Simulation summary

Calculations on dolomite calcium magnesium carbonate (R-3) with r²SCAN yield a magnitude of the O quadrupole coupling constant of 7.64 MHz and a highest O NQR frequency of 2.04 MHz. Calculations on BaPdZn11 (C2/m) with r²SCAN yield a magnitude of the Pd quadrupole coupling constant of 16.8 MHz and a highest Pd NQR frequency of 4.87 MHz. Calculations on Li6CuF12 (R-3) with r²SCAN yield a magnitude of the Cu quadrupole coupling constant of 0.563 MHz and a highest Cu NQR frequency of 0.282 MHz. With r²SCAN, we obtain for NaLiPtF6 (P-31c) a magnitude of the Li quadrupole coupling constant of 0.036 MHz, a highest Li NQR frequency of 0.018 MHz, a V_zz at the F nucleus of 21.8 ×10²¹ V/m² and an EFG asymmetry (F) of 0.13. With r2SCAN+rVV10, we obtain for Li2BeBr4 (I-42m) a magnitude of the Be quadrupole coupling constant of 0.032 MHz, a highest Be NQR frequency of 0.016 MHz, a V_zz at the Br nucleus of 15.1 ×10²¹ V/m², an EFG asymmetry (Br) of 0.56, a magnitude of the Br quadrupole coupling constant of 113 MHz and a highest Br NQR frequency of 59.1 MHz. Calculations on ordered Ta0.5Nb0.5W7 (Cmmm) with r²SCAN yield a magnitude of the Nb quadrupole coupling constant of 11.7 MHz and a highest Nb NQR frequency of 1.88 MHz. With r²SCAN, we obtain for rubidium hexafluororuthenate(V) (R-3m) a magnitude of the Ru quadrupole coupling constant of 6.85 MHz, a highest Ru NQR frequency of 2.05 MHz, a V_zz at the F nucleus of 13.8 ×10²¹ V/m² and an EFG asymmetry (F) of 0.08. With r2SCAN+U+rVV10, we obtain for ordered Rb0.5Na0.5FeI4 (P-3) a magnitude of the Na quadrupole coupling constant of 0.234 MHz, a highest Na NQR frequency of 0.117 MHz, a V_zz at the Fe nucleus of -0.24 ×10²¹ V/m² and an EFG asymmetry (Fe) of 0.40. Calculations on ZrTa(PO4)3 (R3c) with r²SCAN yield a magnitude of the Ta quadrupole coupling constant of 4.46 MHz, a highest Ta NQR frequency of 0.955 MHz, a V_zz at the P nucleus of -2.29 ×10²¹ V/m² and an EFG asymmetry (P) of 0.37. Calculations on RbKBa2Br6 (R3) with r2SCAN+rVV10 yield a magnitude of the K quadrupole coupling constant of 0.820 MHz and a highest K NQR frequency of 0.410 MHz. With r²SCAN, we obtain for La2MnRh3Sn4 (P-4m2) a magnitude of the Mn quadrupole coupling constant of 4.29 MHz and a highest Mn NQR frequency of 1.27 MHz. With r²SCAN, we obtain for Ca2BiInO6 (P21/c) a magnitude of the Bi quadrupole coupling constant of 52.4 MHz, a highest Bi NQR frequency of 8.29 MHz, a V_zz at the In nucleus of 2.78 ×10²¹ V/m², an EFG asymmetry (In) of 0.81, a magnitude of the In quadrupole coupling constant of 51.9 MHz and a highest In NQR frequency of 8.18 MHz. With r2SCAN+rVV10, we obtain for Sr2Eu2Bi2O (I4/mmm) a magnitude of the Eu quadrupole coupling constant of 486 MHz, a highest Eu NQR frequency of 145 MHz, a V_zz at the Bi nucleus of -6.01 ×10²¹ V/m², an EFG asymmetry (Bi) of 0.00, a magnitude of the Bi quadrupole coupling constant of 61.3 MHz and a highest Bi NQR frequency of 10.2 MHz. Calculations on Th3Ni3Sn4 (I-43d) with r²SCAN yield a magnitude of the Ni quadrupole coupling constant of 1.16 MHz, a highest Ni NQR frequency of 0.579 MHz, a V_zz at the Sn nucleus of 4.99 ×10²¹ V/m² and an EFG asymmetry (Sn) of 0.00. With r²SCAN, we obtain for LaMoMnSi2 (I-4m2) a magnitude of the Mo quadrupole coupling constant of 3.02 MHz, a highest Mo NQR frequency of 0.906 MHz, a V_zz at the Mn nucleus of 3.04 ×10²¹ V/m², an EFG asymmetry (Mn) of 0.00, a magnitude of the Mn quadrupole coupling constant of 24.3 MHz and a highest Mn NQR frequency of 7.28 MHz. Calculations on CaPdBN (P4/nmm) with r²SCAN yield a magnitude of the B quadrupole coupling constant of 2.73 MHz, a highest B NQR frequency of 1.36 MHz, a V_zz at the N nucleus of -3.86 ×10²¹ V/m², an EFG asymmetry (N) of 0.00, a magnitude of the N quadrupole coupling constant of 1.91 MHz and a highest N NQR frequency of 1.43 MHz.